{"formula": "cubic GaHf₄Se₈", "sg": "F4̄3m", "xc": "DFT (PBEsol)", "volume [Å³/atom]": 23.3}
{"formula": "monoclinic BGaN₂", "sg": "C2/m", "xc": "r2SCAN+rVV10", "ρ [g/cm³]": 4.042, "mean NN distance [Å]": 1.540, "a-axis length [Å]": 13.38, "length of lattice vector b [Å]": 2.768, "c-axis lattice parameter [Å]": 5.056, "conventional unit cell angle β [°]": 107.8}
{"formula": "Sc4Co2NiZn", "sg": "R-3m", "case": "+3% uniaxial strain along [1-100]", "xc": "DFT (PBEsol)", "near-Fermi-level density of states (DOS, window half-width ≈ 0.2 eV) [states/eV per atom]": 0.705, "ΔE vs. the undeformed cell [meV atom⁻¹]": 5.152, "longitudinal stress in uniaxial tension (+) or compression (−) [GPa]": 3.434}
{"formula": "tetragonal Ir₃La₂MnP₄", "sg": "P4̄m2", "xc": "r2SCAN meta-GGA", "volume [Å³/atom]": 16.8}
{"formula": "rhombohedral NaSbTe₂", "sg": "R3m", "xc": "r2SCAN meta-GGA", "volume [Å³/atom]": 32.3}
{"formula": "rhombohedral Mg₃Se₂SnTe₂", "sg": "R3m", "case": "+2.4% biaxial strain in the (11-20) plane, other dimensions held", "xc": "r2SCAN+rVV10", "calculated bandgap [eV]": 0.72}
{"formula": "trigonal IKO₆Pt", "sg": "P312", "xc": "TPSSh", "calculated lowest direct band-gap energy E_dir [eV]": 3.233}
{"formula": "tetragonal IrPb₄Rh", "sg": "P4/mmm", "xc": "HSE06 hybrid DFT", "remark": "doubtful: it includes the strain energy of another functional's geometry", "E_f [eV atom⁻¹]": -0.06}
{"formula": "tetragonal C₆GeSi₅", "sg": "P4̄m2", "case": "on the lattice of SnSi5C6", "xc": "HSE06 hybrid DFT", "calculated bandgap [eV]": 2.23}
{"formula": "monoclinic InNi₂", "sg": "C2/m", "case": "on the lattice of Cu2In", "xc": "DFT (PBEsol)", "mean NN distance [Å]": 2.525, "mean bond length between the Ni site and its 12 nearest neighbours [Å]": 2.718}
{"formula": "alpha-CuGaO₂", "xc": "r2SCAN meta-GGA", "E_f [eV atom⁻¹]": -1.51}
{"formula": "Mn3AlB4", "sg": "Pmmm", "xc": "DFT (PBEsol)", "volume [Å³/atom]": 8.3}
{"formula": "PdCo3Ni3", "sg": "R3m", "xc": "r2SCAN meta-GGA", "E_f [eV atom⁻¹]": 0.06}
{"formula": "B19 MoRh", "sg": "Pmma", "xc": "SevenNet-0 (machine-learned potential)", "volume [Å³/atom]": 14.9}
{"formula": "orthorhombic ordered ScMn₂Si₀.₅Ge₀.₅C", "sg": "Amm2", "xc": "r2SCAN+rVV10", "calculated bandgap [eV]": 0.00}
{"formula": "W2Zr2Se3Te5", "sg": "P3m1", "xc": "rev-vdW-DF2", "near-Fermi-level density of states (DOS, window half-width ≈ 0.4 eV) [states/eV per atom]": 0.432}
{"formula": "monoclinic CdMg₃S₆Zn₂", "sg": "Cm", "xc": "PET-OMAD-S (machine-learned potential)", "G_Hill [GPa]": 20.44, "VRH-averaged elastic modulus E [GPa]": 55.26, "Poisson's ratio (Hill)": 0.352, "speed of sound (longitudinal, polycrystalline) [km s⁻¹]": 5.258, "transverse elastic wave velocity in the polycrystal [km s⁻¹]": 2.514, "Debye temperature (elastic) [K]": 301.5}
{"formula": "monoclinic HfSe₄W", "sg": "P2/m", "case": "+2.25% biaxial strain in the (001) plane", "xc": "rVV10", "volume [Å³/atom]": 23.9}
{"formula": "monoclinic Ag₂As₂S₇", "sg": "C2/m", "xc": "SCAN+rVV10", "remark": "doubtful: it includes the strain energy of another functional's geometry", "E_f [eV atom⁻¹]": 0.15}
{"formula": "tetragonal FeMnNbSc", "sg": "P4₂/mmc", "case": "+1.5% biaxial strain in the (001) plane", "xc": "LDA (VWN)", "net magnetization [Bohr magnetons per atom]": 0.00}
{"formula": "orthorhombic FeMn₂Sn₃", "sg": "Cmmm", "xc": "DFT (PBEsol)", "G_Hill [GPa]": 73.14, "VRH-averaged elastic modulus E [GPa]": 183.8, "Poisson's ratio (Hill)": 0.256, "speed of sound (longitudinal, polycrystalline) [km s⁻¹]": 5.211, "transverse elastic wave velocity in the polycrystal [km s⁻¹]": 2.983, "Debye temperature (elastic) [K]": 379.5}
{"formula": "trigonal Mo₄Ti₅", "sg": "P3̄m1", "case": "-1.2% biaxial strain in the (10-10) plane", "xc": "r2SCAN+SOC", "calculated bandgap [eV]": 0.00}
{"formula": "rhombohedral ordered Si₀.₄Ge₀.₆", "sg": "R3m", "case": "at 4.5 GPa", "xc": "HSE06 hybrid DFT", "volume [Å³/atom]": 20.6}
{"formula": "Heusler Co₂GaMn", "sg": "Fm3̄m", "case": "-2.4% uniaxial strain along [110], other dimensions held", "xc": "DFT (PBEsol)", "element-resolved orbital moment for the most magnetic element [μB]": 0.016, "ΔE vs. the undeformed cell [meV atom⁻¹]": 8.329, "longitudinal stress in uniaxial tension (+) or compression (−) [GPa]": -10.21}